Simulation summary

| formula | symmetry | case | theory | remark | ΔEf [eV atom⁻¹] |
|---|---|---|---|---|---|
| C₆H₁₄Cl₄CoN₂ | P2₁/c, monoclinic | - | r2SCAN+D3(BJ) | - | -0.4 |
| BaRuO4 | I41/a | - | GGA-PBEsol | not the ground state | -1.7 |
| Ta₂PtTe₅Se | Cm, monoclinic | - | optB86b-vdW | doubtful: it includes the strain energy of another functional's geometry | -0.4 |
| CdCu₂GeS₃Se | Cm, monoclinic | - | BLYP | doubtful: it includes the strain energy of another functional's geometry | -0.4 |
| Ti-Ag-Ga compound TiAgGa | P6₃/mmc, hexagonal | - | MS-B86bl | - | -0.3 |
| CrCo2B4 | Immm | - | GGA-PBEsol | - | -0.5 |
| C₁₅H₁₀O₂ | P1̄, triclinic | - | rVV10 | - | -0.2 |
| ZrTiVN₃ (zirconium titanium vanadium nitride) | P3̄m1, trigonal | P-3m1 order with 0% unlike pairs | optB86b-vdW | doubtful: it includes the strain energy of another functional's geometry | -1.7 |
| Ta-Fe-Cu compound Ta₄FeCu₃ | P4/mmm, tetragonal | - | HSE | - | 0.3 |
| BaLi₄Sb₂ (barium lithium antimonide) | R3̄m, rhombohedral | - | r²SCAN | doubtful: it includes the strain energy of another functional's geometry | -0.9 |
| Ti6Sn2As | P-62m | - | PET-MAD-S 1.6 (machine-learned potential) | - | -0.6 |
| V₂Pt₆B (vanadium platinum boride) | Fm3̄m, cubic | - | GGA-PBEsol | - | -0.3 |
| Sr₂TiBiSe₆ (strontium titanium bismuth selenide) | R3̄, rhombohedral | - | PET-OMat-S (machine-learned potential) | - | -1.1 |
| Nb₂Ge₃ (niobium germanide) | C2/m, monoclinic | - | GGA-PBEsol | - | -0.3 |
| AlSiGe2C3N | Pm | - | LDA | doubtful: it includes the strain energy of another functional's geometry | -0.2 |
| ordered Cs₂AgAs₀.₅Sb₀.₅ | Amm2, orthorhombic | - | GGA-PBEsol | - | -0.4 |
| Ag-Ir compound Ag₂Ir₅ | I4/mmm, tetragonal | - | GGA-PBEsol | - | 0.1 |
| Mo-Cu compound MoCu₈ | I4/mmm, tetragonal | - | SevenNet-0 (machine-learned potential) | - | 0.1 |
| LiHTe | Pmc2₁, orthorhombic | - | GGA-PBEsol | - | -0.4 |
| CaPb₂B₆O₁₂ | R3̄, rhombohedral | - | mBEEF | - | -2.5 |
| Na₂YLaO₄ (sodium yttrium lanthanum oxide) | P2/m, monoclinic | - | LDA | doubtful: it includes the strain energy of another functional's geometry | -3.0 |
| Ti-Co-Ni-Al compound Ti₂Co₅NiAl₄ | I4/mmm, tetragonal | - | r2SCAN+rVV10 | - | -0.5 |
| HfPdAs | P-62m | - | LDA | doubtful: it includes the strain energy of another functional's geometry | -0.8 |
| Cr₇Te₈ (chromium telluride) | C2/m, monoclinic | - | r²SCAN | doubtful: it includes the strain energy of another functional's geometry | -0.4 |